Simulation summary

We ran r²SCAN+rVV10 on TlCaAl₃Si₅O₁₆ [P1̄] and found that its bulk modulus is 71 GPa.

We ran r2SCAN meta-GGA on Al2VO4 [P4122] and found that its largest atomic magnetic moment is 2.04 μ_B, its saturation magnetisation μ_0M_s is 0.00 T and its energy gain of the FM state over the most stable alternative spin configuration is -313 meV per magnetic atom.

When ilmenite-type MnSnO₃ is calculated with r²SCAN+U, the O₂ evolution overvoltage is 0.58 V, the ΔG(OH* → O*) is 1.81 eV and the ΔG(*OH) is 0.96 eV.

We ran r2SCAN meta-GGA on a (110)-oriented MgBeS₂ surface [I4̄2d] and found that its γ_surf is 0.64 J/m^2.